Formula & Space group & Case & observed & Method & Remark & m$_{e}$* [m₀] \\
\hline
CdPb$_{5}$Se$_{6}$ & C2/m & - & - & LAK & doubtful & 0.22 \\
MgS$_{3}$Ti & P4mm & - & - & r²SCAN & doubtful & 0.55 \\
Sr3ZrHfTiO9 & Amm2 & -0.75% biaxial strain in the (100) plane & - & r²SCAN & - & 0.78 \\
WMoS2Se2 & P-6m2 & - & - & GGA-PBE & - & 0.63 \\
BiNbO$_{6}$Sr$_{2}$ & Pmm2 & - & - & rVV10 & doubtful & 1.67 \\
Cd$_{5}$S$_{5}$SeZn & P3m1 & - & - & GGA-PBEsol & - & 0.10 \\
NbO$_{8}$ScSi$_{2}$ & I-4m2 & +3.6% biaxial strain in the (001) plane & - & RPBE & doubtful & 2.42 \\
Sn3S5Se & P3m1 & - & - & DFT-LDA & - & 0.34 \\
ordered WS$_{0.75}$Se$_{1.25}$ & P3m1 & +0.75% uniaxial strain along [0001] & - & r²SCAN+D3(BJ) & - & 0.41 \\
CdGa2GeN4 & I-4 & +1.5% biaxial strain in the (001) plane, other dimensions held & - & WC & - & 0.11 \\
Cu3TaAs2I2 & Cmm2 & -0.75% biaxial strain in the (010) plane & - & GGA-PBEsol & doubtful & 0.94 \\
titanium orthosilicate & P2 & - & - & GGA-PBEsol & doubtful & 5.41 \\
AsCaO$_{6}$V & Cm & +0.5% biaxial strain in the (001) plane & - & DFT-LDA & - & 4.41 \\
zinc-blende ZnSe & F-43m & -2.4% uniaxial strain along [110] & unstrained ZnSe (F-43m): electron mass = 0.16 m_e (298 K, density-of-states) & GGA-PBEsol & - & 0.09 \\
Zn3STe2 & C222 & +1.2% biaxial strain in the (001) plane & - & GGA-PBE & - & 0.09 \\
PbCdS2 & R3m & - & - & GGA-PBE & - & 0.74 \\
ordered RbCaCl$_{2.5}$Br$_{0.5}$ & Cmmm & - & - & RPBE & - & 0.43 \\
BN$_{3}$Sc$_{2}$ & P3m1 & - & - & LAK & - & 0.26 \\
sodium hexafluoroscandate & Fm-3m & - & - & WC & - & 0.60 \\
Zn4SSe2Te & Cm & - & - & TASK & - & 0.18 \\
GeSi2O6 & C222 & +1% uniaxial strain along [010] & - & GGA-PBE & - & 0.54 \\
magnesia & P6$_{3}$mc & - & - & GGA-PBE & - & 0.34 \\
LiInO2 & R-3m & - & - & PBE+D3 & - & 0.32 \\
MgCd3Se4 & Amm2 & -3% uniaxial strain along [100] & - & r²SCAN & - & 0.13 \\